DFT results

According to the study of a defect (r2SCAN, against HSE06's band edges), interstitial O in In6MoO12 in R-3 has a ΔH$_f$ of the defect at E$_F$ = E$_{VBM}$ + E$_g$/2 in its most favorable growth limit of 2.55 eV and an interstitial formation energy at mid-gap (elemental reference) of 1.45 eV.

According to the study of a defect (r2SCAN+rVV10, against HSE06's band edges), the H interstitial in In$_5$SnSb$_3$Te in P1, triclinic has a ΔH$_f$ of the defect at E$_F$ = E$_{VBM}$ + E$_g$/2 in its most favorable growth limit of 1.25 eV.

At the the study of a defect (r2SCAN, against HSE06's band edges) level, Pd incorporated on the Y sublattice in scheelite-type yttrium orthovanadate shows a ΔH$_f$ of the defect at E$_F$ = E$_{VBM}$ + E$_g$/2 in its most favorable growth limit of 1.87 eV.

At the the study of a defect (r2SCAN+rVV10, against HSE06's band edges) level, Co incorporated on the Se sublattice in Te$_3$SeO$_8$ in P$\bar{1}$, triclinic shows a ΔH$_f$ of the defect at E$_F$ = E$_{VBM}$ + E$_g$/2 in its most favorable growth limit of 2.12 eV.

At the the study of a defect (r2SCAN, against HSE06's band edges, with one trapped carrier's self-interaction removed) level, Rb incorporated on the Sr sublattice in strontium yttrium oxide in Pnma, orthorhombic shows a ΔH$_f$ of the defect at E$_F$ = E$_{VBM}$ + E$_g$/2 in its most favorable growth limit of -0.07 eV.

According to the study of a defect (r2SCAN, against HSE06's band edges), the H interstitial in Ruddlesden–Popper Sr$_4$Ti$_3$O$_{10}$ has a ΔH$_f$ of the defect at E$_F$ = E$_{VBM}$ + E$_g$/2 in its most favorable growth limit of 0.24 eV.

According to the study of a defect (r2SCAN, against HSE06's band edges), Li on Cd's site in beta-CdP2 in P43212 has a ΔH$_f$ of the defect at E$_F$ = E$_{VBM}$ + E$_g$/2 in its most favorable growth limit of 0.33 eV and a formation energy of the defect on its preferred site (Fermi level at midgap, most favourable chemical potentials) of 0.33 eV.

According to the study of a defect (r2SCAN+rVV10, against HSE06's band edges), Cr incorporated on the Al sublattice in In$_7$AlAs$_8$ in F$\bar{4}$3m, cubic has a ΔH$_f$ of the defect at E$_F$ = E$_{VBM}$ + E$_g$/2 in its most favorable growth limit of 1.29 eV and a formation energy of the defect on its preferred site (Fermi level at midgap, most favourable chemical potentials) of 1.29 eV.

At the the study of a defect (r2SCAN, against HSE06's band edges) level, interstitial Cu in Bi14Mo5O36 in C2 shows a ΔH$_f$ of the defect at E$_F$ = E$_{VBM}$ + E$_g$/2 in its most favorable growth limit of 1.01 eV and an interstitial formation energy at mid-gap (elemental reference) of 1.01 eV.

At the the study of a defect (r2SCAN+rVV10, against HSE06's band edges) level, Cr on Si's site in SiSe2 in P21/c shows a ΔH$_f$ of the defect at E$_F$ = E$_{VBM}$ + E$_g$/2 in its most favorable growth limit of 1.23 eV.

At the the study of a defect (r2SCAN, against HSE06's band edges) level, Pd on Ga's site in beta-Ga2O3 in C2/m shows a ΔH$_f$ of the defect at E$_F$ = E$_{VBM}$ + E$_g$/2 in its most favorable growth limit of 0.71 eV.

At the the study of a defect (r2SCAN, against HSE06's band edges) level, Mg incorporated on the Si sublattice in 24R-silicon carbide in R3m, rhombohedral shows a ΔH$_f$ of the defect at E$_F$ = E$_{VBM}$ + E$_g$/2 in its most favorable growth limit of 3.60 eV.

According to the study of a defect (r2SCAN+rVV10, against HSE06's band edges), the N interstitial in Ag$_2$CdSnS$_4$ in Pm, monoclinic has a ΔH$_f$ of the defect at E$_F$ = E$_{VBM}$ + E$_g$/2 in its most favorable growth limit of 3.12 eV and an interstitial formation energy at mid-gap (elemental reference) of 2.09 eV.

According to the study of a defect (r2SCAN+rVV10, against HSE06's band edges), the F interstitial in Bi$_3$Te$_2$S in P$\bar{3}$m1, trigonal has a ΔH$_f$ of the defect at E$_F$ = E$_{VBM}$ + E$_g$/2 in its most favorable growth limit of 0.10 eV and an interstitial formation energy at mid-gap (elemental reference) of -3.46 eV.

According to the study of a defect (r2SCAN+rVV10, against HSE06's band edges), interstitial Cl in HgCdTeS in R3m has a ΔH$_f$ of the defect at E$_F$ = E$_{VBM}$ + E$_g$/2 in its most favorable growth limit of 1.31 eV and an interstitial formation energy at mid-gap (elemental reference) of -0.13 eV.

At the the study of a defect (r2SCAN, against HSE06's band edges) level, interstitial Cu in Ca6Ge2O in P21/c shows a ΔH$_f$ of the defect at E$_F$ = E$_{VBM}$ + E$_g$/2 in its most favorable growth limit of 1.29 eV and an interstitial formation energy at mid-gap (elemental reference) of 1.04 eV.